Calculated properties

DFT-r2SCAN predicts that KCu6O8 (#137) has a rigidity modulus of 10 GPa and a Young's modulus (Y) of 25 GPa.